DFT results

When Co<sub>6</sub>ZrSi<sub>6</sub> in P6/mmm, no. 191 is calculated with DFT-r2SCAN, the cell volume per atom is 11.8 Å³ per atom. When SrCuSb in P-6m2 is calculated with r²SCAN+rVV10, the electronic DOS at the Fermi energy is 0.21 per eV per atom.